DFT results

1. GaAl3Li4Se8 (I-4m2): MS-B86bl (remark: doubtful) harmonic mean of the directional hole effective masses 1.072 mₑ